Calculated properties

GGA-PBEsol gives wurtzite-structure ZnS with 16.7% of its cation sites occupied by Mg (stress-free, Zn40Mg8S48 SQS supercell, one configuration) (remark: not checked against measurements) an electromechanical coupling kt² of 0.7 %.
DFT-LDA predicts that Sc-substituted wurtzite Zn0.67Mg0.33O (cation-site fraction 12.5%) with compensating cation vacancies (cation-site fraction 6.25%) (stress-free, Zn23Mg16Sc6O48 SQS supercell, one configuration) (remark: not checked against measurements; functionals disagree widely) has an electromechanical coupling kt² of 51.2 %.
HSE predicts that wurtzite GaN co-doped with Ca (8.33% of cation sites) and Nb (4.17% of cation sites) (stress-free, Ga42Ca4Nb2N48 SQS supercell, one configuration) (remark: not checked against measurements) has an electromechanical coupling kt² of 2.9 %.
DFT-LDA gives wurtzite ZnO with Cd on 8.33% of the cation sites ((0001) film at +2% biaxial strain, one quasi-random Zn44Cd4O48 cell) (remark: not checked against measurements) an electromechanical coupling kt² of 13.1 %.